DFT results

compound	system	functional	remark	closest gold–oxygen distance, charge state +1 [Å]	off-center displacement of Au (charge state +1) [Å]	closest gold–oxygen distance, charge state 0 [Å]	off-center displacement of Au (charge state 0) [Å]	closest gold–oxygen distance, charge state -1 [Å]	off-center displacement of Au (charge state -1) [Å]
rhombohedral YOF	Au_Y defect	DD-RSH-CAM	this charge state isn't settled	1.91	1.04	1.90	1.05	2.04	0.84